First-principles data

compound; space group; functional; net spin moment [Bohr magnetons per atom]
Ca9Ge; I4/mmm; r²SCAN; 0.2
monoclinic Al₂S₃; Cc; r²SCAN; 0.0